First-principles data

According to r2SCAN, Ge substituting for Al in rhombohedral aluminium fluoride has a distance from the Ge atom to its nearest neighbour, F (charge +1) of 1.80 Å, a displacement of the Ge atom from the lattice site (charge +1) of 0.00 Å, a distance from the Ge atom to its nearest neighbour, F (charge -1) of 2.13 Å and a displacement of the Ge atom from the lattice site (charge -1) of 0.02 Å. According to r2SCAN, Ge substituting for Ca in α-calcium fluoride has a distance from the Ge atom to its nearest neighbour, F (charge -3) of 2.29 Å, a displacement of the Ge atom from the lattice site (charge -3) of 1.07 Å, a distance from the Ge atom to its nearest neighbour, F (charge -4) of 2.37 Å and a displacement of the Ge atom from the lattice site (charge -4) of 1.12 Å. According to HSE06, Ge substituting for Y in orthorhombic yttrium trifluoride has a distance from the Ge atom to its nearest neighbour, F (charge +1) of 1.77 Å, a displacement of the Ge atom from the lattice site (charge +1) of 0.46 Å, a distance from the Ge atom to its nearest neighbour, F (charge -1) of 2.20 Å, a displacement of the Ge atom from the lattice site (charge -1) of 0.18 Å, a distance from the Ge atom to its nearest neighbour, F (charge -2) of 2.29 Å and a displacement of the Ge atom from the lattice site (charge -2) of 0.36 Å. At the r2SCAN level, Ge on Mg's site in rutile MgF2 (P42/mnm) shows a distance from the Ge atom to its nearest neighbour, F (charge +2) of 1.81 Å, a displacement of the Ge atom from the lattice site (charge +2) of 0.00 Å, a distance from the Ge atom to its nearest neighbour, F (charge -1) of 2.18 Å and a displacement of the Ge atom from the lattice site (charge -1) of 0.02 Å.